{"formula": "a parallel bilayer of GaS in AbbA BccB stacking", "case": "sites lettered from the bottom, anions in capitals, doped by two symmetric gates, carriers at 300 K, atoms held fixed", "xc": "rev-vdW-DF2 with spin-orbit coupling", "remark": "not checked against measurements", "proportion of carriers residing in layer 1 from the bottom for a total sheet hole density of 3×10¹³ cm⁻²": 0.49, "proportion of carriers residing in layer 2 from the bottom for a total sheet hole density of 3×10¹³ cm⁻²": 0.51, "proportion of carriers residing in layer 1 from the bottom for a total sheet hole density of 1×10¹³ cm⁻²": 0.49, "proportion of carriers residing in layer 2 from the bottom for a total sheet hole density of 1×10¹³ cm⁻²": 0.51, "proportion of carriers residing in layer 1 from the bottom for a total sheet hole density of 0.3×10¹³ cm⁻²": 0.49, "proportion of carriers residing in layer 2 from the bottom for a total sheet hole density of 0.3×10¹³ cm⁻²": 0.51}
{"formula": "4-layer MoSe2 with AbA BcB CaC AbA stacking", "case": "sites lettered from the bottom, anions in capitals, doped by two symmetric gates, carriers at 300 K, atoms held fixed", "xc": "rev-vdW-DF2 with spin-orbit coupling", "remark": "not checked against measurements", "proportion of carriers residing in layer 1 from the bottom for a total sheet hole density of 3×10¹³ cm⁻²": 0.12, "proportion of carriers residing in layer 2 from the bottom for a total sheet hole density of 3×10¹³ cm⁻²": 0.26, "proportion of carriers residing in layer 3 from the bottom for a total sheet hole density of 3×10¹³ cm⁻²": 0.35, "proportion of carriers residing in layer 4 from the bottom for a total sheet hole density of 3×10¹³ cm⁻²": 0.27, "proportion of carriers residing in layer 1 from the bottom for a total sheet hole density of 1×10¹³ cm⁻²": 0.05, "proportion of carriers residing in layer 2 from the bottom for a total sheet hole density of 1×10¹³ cm⁻²": 0.25}
{"formula": "parallel-stacked bilayer BN (Ab Bc registry)", "case": "sites lettered from the bottom, anions in capitals, doped by two symmetric gates, carriers at 300 K, atoms held fixed", "xc": "r²SCAN+rVV10", "remark": "not checked against measurements", "proportion of carriers residing in layer 1 from the bottom for a total sheet hole density of 3×10¹³ cm⁻²": 0.64, "proportion of carriers residing in layer 2 from the bottom for a total sheet hole density of 3×10¹³ cm⁻²": 0.36, "proportion of carriers residing in layer 1 from the bottom for a total sheet hole density of 1×10¹³ cm⁻²": 0.76, "proportion of carriers residing in layer 2 from the bottom for a total sheet hole density of 1×10¹³ cm⁻²": 0.24, "proportion of carriers residing in layer 1 from the bottom for a total sheet hole density of 0.3×10¹³ cm⁻²": 0.85, "proportion of carriers residing in layer 2 from the bottom for a total sheet hole density of 0.3×10¹³ cm⁻²": 0.15}
{"formula": "an antiparallel bilayer of WS2 on MoS2 in AbA BaB stacking", "case": "sites lettered from the bottom, anions in capitals, strained to a common lattice, doped by two symmetric gates, carriers at 300 K, atoms held fixed", "xc": "r²SCAN+rVV10", "remark": "not checked against measurements", "proportion of carriers residing in layer 1 from the bottom for a total sheet hole density of 3×10¹³ cm⁻²": 0.42, "proportion of carriers residing in layer 2 from the bottom for a total sheet hole density of 3×10¹³ cm⁻²": 0.58, "proportion of carriers residing in layer 1 from the bottom for a total sheet hole density of 1×10¹³ cm⁻²": 0.40, "proportion of carriers residing in layer 2 from the bottom for a total sheet hole density of 1×10¹³ cm⁻²": 0.60, "proportion of carriers residing in layer 1 from the bottom for a total sheet hole density of 0.3×10¹³ cm⁻²": 0.40, "proportion of carriers residing in layer 2 from the bottom for a total sheet hole density of 0.3×10¹³ cm⁻²": 0.60}
{"formula": "a 3-layer stack of MoS2 in AbA BcB CaC stacking", "case": "sites lettered from the bottom, anions in capitals, doped by two symmetric gates, carriers at 300 K, atoms held fixed", "xc": "rev-vdW-DF2", "remark": "not checked against measurements", "proportion of carriers residing in layer 1 from the bottom for a total sheet hole density of 3×10¹³ cm⁻²": 0.18, "proportion of carriers residing in layer 2 from the bottom for a total sheet hole density of 3×10¹³ cm⁻²": 0.52, "proportion of carriers residing in layer 3 from the bottom for a total sheet hole density of 3×10¹³ cm⁻²": 0.29, "proportion of carriers residing in layer 1 from the bottom for a total sheet hole density of 1×10¹³ cm⁻²": 0.16, "proportion of carriers residing in layer 2 from the bottom for a total sheet hole density of 1×10¹³ cm⁻²": 0.56, "proportion of carriers residing in layer 3 from the bottom for a total sheet hole density of 1×10¹³ cm⁻²": 0.28}
{"formula": "a 3-layer stack of WS2 in AbA BcB AbA stacking", "case": "sites lettered from the bottom, anions in capitals, doped by two symmetric gates, carriers at 300 K, atoms held fixed", "xc": "rev-vdW-DF2 with spin-orbit coupling", "remark": "not checked against measurements", "proportion of carriers residing in layer 1 from the bottom for a total sheet hole density of 3×10¹³ cm⁻²": 0.23, "proportion of carriers residing in layer 2 from the bottom for a total sheet hole density of 3×10¹³ cm⁻²": 0.54, "proportion of carriers residing in layer 3 from the bottom for a total sheet hole density of 3×10¹³ cm⁻²": 0.23, "proportion of carriers residing in layer 1 from the bottom for a total sheet hole density of 1×10¹³ cm⁻²": 0.21, "proportion of carriers residing in layer 2 from the bottom for a total sheet hole density of 1×10¹³ cm⁻²": 0.59, "proportion of carriers residing in layer 3 from the bottom for a total sheet hole density of 1×10¹³ cm⁻²": 0.21}
{"formula": "an antiparallel bilayer of HfS2 in AbC AcB stacking", "case": "sites lettered from the bottom, anions in capitals, doped by two symmetric gates, carriers at 300 K, atoms held fixed", "xc": "rev-vdW-DF2 with spin-orbit coupling", "remark": "not checked against measurements", "proportion of carriers residing in layer 1 from the bottom for a total sheet hole density of 3×10¹³ cm⁻²": 0.54, "proportion of carriers residing in layer 2 from the bottom for a total sheet hole density of 3×10¹³ cm⁻²": 0.46, "proportion of carriers residing in layer 1 from the bottom for a total sheet hole density of 1×10¹³ cm⁻²": 0.58, "proportion of carriers residing in layer 2 from the bottom for a total sheet hole density of 1×10¹³ cm⁻²": 0.42, "proportion of carriers residing in layer 1 from the bottom for a total sheet hole density of 0.3×10¹³ cm⁻²": 0.65, "proportion of carriers residing in layer 2 from the bottom for a total sheet hole density of 0.3×10¹³ cm⁻²": 0.35}
{"formula": "α-In2Se3-type In2S3 bilayer with AcBbA BcCaB stacking and the fourfold-coordinated cations of both layers next to the interface", "case": "sites lettered from the bottom, anions in capitals, doped by two symmetric gates, carriers at 300 K, atoms held fixed", "xc": "r²SCAN+rVV10", "remark": "not checked against measurements", "proportion of carriers residing in layer 1 from the bottom for a total sheet hole density of 3×10¹³ cm⁻²": 0.51, "proportion of carriers residing in layer 2 from the bottom for a total sheet hole density of 3×10¹³ cm⁻²": 0.49, "proportion of carriers residing in layer 1 from the bottom for a total sheet hole density of 1×10¹³ cm⁻²": 0.54, "proportion of carriers residing in layer 2 from the bottom for a total sheet hole density of 1×10¹³ cm⁻²": 0.46, "proportion of carriers residing in layer 1 from the bottom for a total sheet hole density of 0.3×10¹³ cm⁻²": 0.59, "proportion of carriers residing in layer 2 from the bottom for a total sheet hole density of 0.3×10¹³ cm⁻²": 0.41}
{"formula": "bilayer α-In2Se3 with oppositely polarized layers (tetrahedral sides outward) in AbBcA BaCcB registry", "case": "sites lettered from the bottom, anions in capitals, doped by two symmetric gates, carriers at 300 K, atoms held fixed", "xc": "rev-vdW-DF2 with spin-orbit coupling", "remark": "not checked against measurements", "proportion of carriers residing in layer 1 from the bottom for a total sheet hole density of 3×10¹³ cm⁻²": 0.53, "proportion of carriers residing in layer 2 from the bottom for a total sheet hole density of 3×10¹³ cm⁻²": 0.47, "proportion of carriers residing in layer 1 from the bottom for a total sheet hole density of 1×10¹³ cm⁻²": 0.54, "proportion of carriers residing in layer 2 from the bottom for a total sheet hole density of 1×10¹³ cm⁻²": 0.46, "proportion of carriers residing in layer 1 from the bottom for a total sheet hole density of 0.3×10¹³ cm⁻²": 0.55, "proportion of carriers residing in layer 2 from the bottom for a total sheet hole density of 0.3×10¹³ cm⁻²": 0.45}
{"formula": "3-layer stack of H-MoTe2 in AbA BcB CaC stacking", "case": "sites lettered from the bottom, anions in capitals, doped by two symmetric gates, carriers at 300 K, atoms held fixed", "xc": "rev-vdW-DF2", "remark": "not checked against measurements", "proportion of carriers residing in layer 1 from the bottom for a total sheet hole density of 3×10¹³ cm⁻²": 0.20, "proportion of carriers residing in layer 2 from the bottom for a total sheet hole density of 3×10¹³ cm⁻²": 0.36, "proportion of carriers residing in layer 3 from the bottom for a total sheet hole density of 3×10¹³ cm⁻²": 0.44, "proportion of carriers residing in layer 1 from the bottom for a total sheet hole density of 1×10¹³ cm⁻²": 0.11, "proportion of carriers residing in layer 2 from the bottom for a total sheet hole density of 1×10¹³ cm⁻²": 0.43, "proportion of carriers residing in layer 3 from the bottom for a total sheet hole density of 1×10¹³ cm⁻²": 0.46}
{"formula": "2L HfSe2 with antiparallel AbC-AcB stacking order", "case": "sites lettered from the bottom, anions in capitals, doped by two symmetric gates, carriers at 300 K, atoms held fixed", "xc": "r²SCAN+rVV10", "remark": "not checked against measurements", "proportion of carriers residing in layer 1 from the bottom for a total sheet hole density of 3×10¹³ cm⁻²": 0.55, "proportion of carriers residing in layer 2 from the bottom for a total sheet hole density of 3×10¹³ cm⁻²": 0.45, "proportion of carriers residing in layer 1 from the bottom for a total sheet hole density of 1×10¹³ cm⁻²": 0.61, "proportion of carriers residing in layer 2 from the bottom for a total sheet hole density of 1×10¹³ cm⁻²": 0.39, "proportion of carriers residing in layer 1 from the bottom for a total sheet hole density of 0.3×10¹³ cm⁻²": 0.70, "proportion of carriers residing in layer 2 from the bottom for a total sheet hole density of 0.3×10¹³ cm⁻²": 0.30}
{"formula": "double-layer MoSSe with AbA BcB stacking order and S-terminated outer surfaces (planes S, Mo, Se, Se, Mo, S)", "case": "sites lettered from the bottom, anions in capitals, doped by two symmetric gates, carriers at 300 K, atoms held fixed", "xc": "rev-vdW-DF2 with spin-orbit coupling", "remark": "not checked against measurements", "proportion of carriers residing in layer 1 from the bottom for a total sheet hole density of 3×10¹³ cm⁻²": 0.46, "proportion of carriers residing in layer 2 from the bottom for a total sheet hole density of 3×10¹³ cm⁻²": 0.54, "proportion of carriers residing in layer 1 from the bottom for a total sheet hole density of 1×10¹³ cm⁻²": 0.45, "proportion of carriers residing in layer 2 from the bottom for a total sheet hole density of 1×10¹³ cm⁻²": 0.55, "proportion of carriers residing in layer 1 from the bottom for a total sheet hole density of 0.3×10¹³ cm⁻²": 0.44, "proportion of carriers residing in layer 2 from the bottom for a total sheet hole density of 0.3×10¹³ cm⁻²": 0.56}